| crystal | space group | system | theory | remark | result |
|---|---|---|---|---|---|
| wolframite-type scandium tantalate | - | - | r²SCAN+rVV10 | - | electron density-of-states effective mass 5.43 m0; smallest principal value of the conduction-band effective mass tensor 2.02 m0; maximum directional electron effective mass 2.77 m0; CB to CB+1 separation ΔE at the CBM k-point 0.02 eV; density of states effective mass of holes mdh 7.746 m0; minimum eigenvalue of the hole effective-mass tensor 2.583 m0 |
| As1 S2 Y3 | P-3m1 | wavelength: 633, thickness: 200 | PBEsol, for the best-conducting or the mean polarisation | above a zero of ε1 at 1.89 eV that is too damped to count | ħω_p of the lowest plasmon (most conductive polarisation or polarisation average) 17.26 eV |
| O5 Pb2 W1 | Cc | - | at 0 K, r²SCAN | - | largest clamped electro-optic coefficient 12.72 pm/V; constant-strain EO figure of merit n³r in the most favorable direction 211.7 pm/V; maximum clamped n³r/ε (ε along the applied field) 3.41 pm/V |
| Ba15 O48 Sr1 Ti16 | Imm2 | - | r²SCAN+rVV10 | - | ΔEf -3.49 eV per atom |